{"formula": "Mo-W compound Mo2W7", "sg": "P-3m1, trigonal", "case": "constrained to the Ti2W7 lattice", "xc": "HSE", "electronic DOS in a window of about ±0.2 eV centered on the Fermi energy [states/eV per atom]": 0.300}
{"formula": "HfSn2Te6 (hafnium tin telluride)", "sg": "R-3, rhombohedral", "case": "pressurized to 2 GPa", "xc": "DFT-LDA", "electronic DOS in a window of about ±0.2 eV centered on the Fermi energy [states/eV per atom]": 0.718}
{"formula": "Nb-V-W compound NbVW", "sg": "P3m1, trigonal", "xc": "HSE", "electronic DOS in a window of about ±0.2 eV centered on the Fermi energy [states/eV per atom]": 0.895, "⟨vF⟩ [10⁵ m/s]": 4.414}
{"formula": "Sr-Ca-La-Au compound SrCaLa2Au", "sg": "P4/mmm, tetragonal", "xc": "GGA-PBEsol", "electronic DOS in a window of about ±0.2 eV centered on the Fermi energy [states/eV per atom]": 1.568, "G_VRH [GPa]": 12.42, "Hill Young's modulus EH [GPa]": 33.17, "C11 [GPa]": 60.94, "C12 [GPa]": 32.24, "C13 [GPa]": 15.99}
{"formula": "Fe5Ni", "sg": "P4/mmm", "case": "+3% uniaxial strain along [001], other dimensions held", "xc": "r²SCAN", "remark": "not the ground state", "electronic DOS in a window of about ±0.2 eV centered on the Fermi energy [states/eV per atom]": 0.662, "spin polarization near the Fermi level [%]": -59.61, "largest on-site spin moment [Bohr magnetons]": 2.921, "strain-induced change in total energy [meV atom⁻¹]": 8.293, "σ (uniaxial, tension positive) [GPa]": 7.681}
{"formula": "Sr-Ca-Au-Ga compound SrCaAu2Ga2", "sg": "P-3m1, trigonal", "case": "+1.5% [1-100] uniaxial strain, lateral dimensions fixed", "xc": "GGA-PBEsol", "electronic DOS in a window of about ±0.2 eV centered on the Fermi energy [states/eV per atom]": 0.532, "strain-induced change in total energy [meV atom⁻¹]": 2.095, "σ (uniaxial, tension positive) [GPa]": 1.949}
{"formula": "β1-Cu3Al", "sg": "Fm-3m", "xc": "HSE", "electronic DOS in a window of about ±0.2 eV centered on the Fermi energy [states/eV per atom]": 0.220, "⟨vF⟩ [10⁵ m/s]": 14.56}
{"formula": "Nb-Ni compound NbNi4", "sg": "I4/m, tetragonal", "xc": "r²SCAN", "electronic DOS in a window of about ±0.2 eV centered on the Fermi energy [states/eV per atom]": 1.148, "ħω_p (directional average) [eV]": 2.877, "intraband plasma energy for polarisation parallel to the basal plane [eV]": 2.974, "intraband plasma energy for polarisation parallel to the c axis [eV]": 2.673, "ρ × λ (directional average) [10⁻¹⁶ Ω m²]": 12.86, "basal-plane ρλ [10⁻¹⁶ Ω m²]": 13.05}